compound	space group	method	result
Pt2B	#194	DFT (r2SCAN)	Δa/a_0 in percent at a ΔV/V_0 of 1% 0.39; percent change in lattice parameter c per 1% change in volume 0.22
titanium dioxide-II	#60	DFT (r2SCAN)	Δa/a_0 in percent at a ΔV/V_0 of 1% 0.30; axial strain ε_b (%) at a volume strain of 1% 0.43; percent change in lattice parameter c per 1% change in volume 0.28
MgCa2BaSi2O8	#147	DFT (r2SCAN)	Δa/a_0 in percent at a ΔV/V_0 of 1% 0.34; percent change in lattice parameter c per 1% change in volume 0.32
YAsS	#62	DFT (r2SCAN)	Δa/a_0 in percent at a ΔV/V_0 of 1% 0.37; axial strain ε_b (%) at a volume strain of 1% 0.29; percent change in lattice parameter c per 1% change in volume 0.34
Zr5CuSb3	P63/mcm	DFT (r2SCAN)	Δa/a_0 in percent at a ΔV/V_0 of 1% 0.32; percent change in lattice parameter c per 1% change in volume 0.35
YP5	P21/m	DFT (r2SCAN)	Δa/a_0 in percent at a ΔV/V_0 of 1% 0.46; axial strain ε_b (%) at a volume strain of 1% 0.21; percent change in lattice parameter c per 1% change in volume 0.28
HgIn4P4S	R3m	r2SCAN+rVV10	Δa/a_0 in percent at a ΔV/V_0 of 1% 0.35; percent change in lattice parameter c per 1% change in volume 0.31
Al5Co2	#194	DFT (r2SCAN)	Δa/a_0 in percent at a ΔV/V_0 of 1% 0.34; percent change in lattice parameter c per 1% change in volume 0.32
Cu3TaSe2S2	Cmm2	DFT (r2SCAN)	Δa/a_0 in percent at a ΔV/V_0 of 1% 0.29; axial strain ε_b (%) at a volume strain of 1% 0.37; percent change in lattice parameter c per 1% change in volume 0.34
NbZr4C5	#139	DFT (r2SCAN)	Δa/a_0 in percent at a ΔV/V_0 of 1% 0.33; percent change in lattice parameter c per 1% change in volume 0.33
VMg2BiO6	#63	DFT (r2SCAN)	Δa/a_0 in percent at a ΔV/V_0 of 1% 0.25; axial strain ε_b (%) at a volume strain of 1% 0.54; percent change in lattice parameter c per 1% change in volume 0.21
V8N	P42/mnm	DFT (r2SCAN)	Δa/a_0 in percent at a ΔV/V_0 of 1% 0.34; percent change in lattice parameter c per 1% change in volume 0.32
SnGe3O8	#71	DFT (r2SCAN)	Δa/a_0 in percent at a ΔV/V_0 of 1% 0.15; axial strain ε_b (%) at a volume strain of 1% 0.41; percent change in lattice parameter c per 1% change in volume 0.44
NbVP	Pnma	DFT (r2SCAN)	Δa/a_0 in percent at a ΔV/V_0 of 1% 0.30; axial strain ε_b (%) at a volume strain of 1% 0.36; percent change in lattice parameter c per 1% change in volume 0.33
SnPtS	#29	DFT (r2SCAN)	Δa/a_0 in percent at a ΔV/V_0 of 1% 0.34; axial strain ε_b (%) at a volume strain of 1% 0.32; percent change in lattice parameter c per 1% change in volume 0.34
1T-niobium diselenide	-	r2SCAN+rVV10	Δa/a_0 in percent at a ΔV/V_0 of 1% 0.16; percent change in lattice parameter c per 1% change in volume 0.69
W3Ti	#123	DFT (r2SCAN)	Δa/a_0 in percent at a ΔV/V_0 of 1% 0.35; percent change in lattice parameter c per 1% change in volume 0.30
Ga2Ge2O7	#14	DFT (r2SCAN)	Δa/a_0 in percent at a ΔV/V_0 of 1% 0.21; axial strain ε_b (%) at a volume strain of 1% 0.32; percent change in lattice parameter c per 1% change in volume 0.52
BiSbTe3	P2/m	r2SCAN+rVV10	Δa/a_0 in percent at a ΔV/V_0 of 1% 0.17; axial strain ε_b (%) at a volume strain of 1% 0.17; percent change in lattice parameter c per 1% change in volume 0.63
Hf3Sr2O8	#12	DFT (r2SCAN)	Δa/a_0 in percent at a ΔV/V_0 of 1% 0.50; axial strain ε_b (%) at a volume strain of 1% 0.24; percent change in lattice parameter c per 1% change in volume 0.23
Zn2CdMgO4	#121	DFT (r2SCAN)	Δa/a_0 in percent at a ΔV/V_0 of 1% 0.27; percent change in lattice parameter c per 1% change in volume 0.47
Ti5B6	#65	DFT (r2SCAN)	Δa/a_0 in percent at a ΔV/V_0 of 1% 0.30; axial strain ε_b (%) at a volume strain of 1% 0.34; percent change in lattice parameter c per 1% change in volume 0.36
AlGaCu2O4	#164	DFT (r2SCAN)	Δa/a_0 in percent at a ΔV/V_0 of 1% 0.42; percent change in lattice parameter c per 1% change in volume 0.16
copper(I) phosphate	#164	DFT (r2SCAN)	Δa/a_0 in percent at a ΔV/V_0 of 1% 0.03; percent change in lattice parameter c per 1% change in volume 0.95